| Compound | System | Method | Remark | IP [eV] |
|---|---|---|---|---|
| Bi2Se3 | sheet | revTPSS | - | 6.06 |
| ZnHgBr4 | sheet | HSE06@PBE | - | 7.49 |
| GeS2Se2Sn | two-dimensional structure | DFT (PBE) | - | 5.88 |
| GeSe | sheet, +1.5% biaxial strain in its plane | DFT (LDA) | - | 4.76 |
| Se6Sn2Ti | two-dimensional structure, uniaxially strained by +3% along a shortest lattice vector | DFT (PBEsol) | - | 5.83 |
| chromium triiodide | two-dimensional structure, biaxially strained in plane by +1.5% | DFT (PBE) | - | 5.51 |
| WMoS3Se | sheet, +1.6% uniaxial strain in its plane, at right angles to a shortest lattice vector | DFT (r2SCAN) | doubtful | 6.01 |
| PtS6Sn2 | two-dimensional structure | hybrid DFT (HSE06) | - | 7.03 |
| platinum disulfide | two-dimensional structure, lattice parameters set to PtSe2 values | hybrid DFT (HSE06) | - | 6.83 |
| Sb4Se3Te3 | two-dimensional structure, biaxially strained in plane by +3% | DFT (PBEsol) | doubtful | 5.07 |
| germanium monosulfide | two-dimensional structure | DFT (PBEsol) | - | 4.57 |
| GeSSe | two-dimensional structure, lattice parameters set to SnSSe values | DFT (PBE) | doubtful | 6.27 |
| As2Ge3P4Si3 | two-dimensional structure, biaxially strained in plane by +1% | DFT (PBE) | - | 5.44 |
| Pb3S8Zr | two-dimensional structure | r²SCAN+rVV10 | - | 6.92 |
| MoSe4W | two-dimensional structure | WC | - | 5.25 |
| bismuth sulfide | two-dimensional structure | revPBE+D3(BJ) | - | 6.32 |
| Bi2GeTe4 | two-dimensional structure, lattice parameters set to MnBi2Te4 values | DFT (PBEsol) | - | 5.09 |
| MoSSe | two-dimensional structure, biaxially strained in plane by +2% | DFT (LDA) | - | 5.64 |
| PtSSe | two-dimensional structure, lattice parameters set to SnSSe values | DFT (LDA) | doubtful | 6.45 |
| indium(I) bromide | two-dimensional structure | DFT (PBE) | - | 5.04 |
| SeTeV | two-dimensional structure, lattice parameters set to MoSeTe values | HSEsol | doubtful | 4.97 |
| antimony selenide | two-dimensional structure | HSE06@PBE | - | 5.48 |
| tungsten ditelluride | two-dimensional structure | revPBE | - | 4.60 |
| GaInSSe | two-dimensional structure | DFT (r2SCAN) | - | 6.23 |